DFT results

1. orthorhombic HfNAt (space group Pmmn): PET-MAD-S 1.6+D3(BJ) (machine-learned potential) lowest zone-center optical phonon frequency (negative if imaginary) 30.64 cm^-1
2. rhombohedral Zn2CdMg3S6 (space group R3m), neutral zinc vacancy defect (site 1 of 2), 48-atom cell, from the pure elements: r2SCAN+rVV10 (remark: doubtful: it includes the strain energy of another functional's geometry) formation energy 4.68 eV
3. hexagonal Zn3Au2PdZr3 (space group P-62m), (10-10) surface plane, 6.4 Å film: HISS workfunction 4.21 eV
4. monoclinic Zn2Mg3Sr4 (space group C2/m), (110) surface plane, 8.5 Å film: HSE06 density of states N(E) averaged over approximately EF ± 0.2 eV 0.804 states/eV per atom
5. tetragonal Fe2CeP2 (space group I4/mmm), lanthanum-for-cerium substitution, 1 in 5: mBEEF density of states N(E) averaged over approximately EF ± 0.4 eV 0.958 states/eV per atom
6. orthorhombic ordered HfS0.5Se1.5 (space group Pmn2_1), 2D form, 2 layers: HISS me* 0.36 m0
7. trigonal VTi3C2Sb2 (space group P3m1): PBEsol formation enthalpy -0.69 eV per atom
8. Mn6Rh5Pd (space group Cmmm): MACE-MPA-0 (machine-learned potential) lowest zone-center optical phonon frequency (negative if imaginary) 84.21 cm^-1